DFT results

When Rb2BaNp2O7 in #139 is calculated with r²SCAN+U, the electrons per atom (filled shells, Np 5f) is 3.6, the band centre from the valence band top (filled shells, Np 5f) is -2.02 eV, the electrons per atom (filled shells, O 2p) is 4.8 and the band centre from the valence band top (filled shells, O 2p) is -3.21 eV.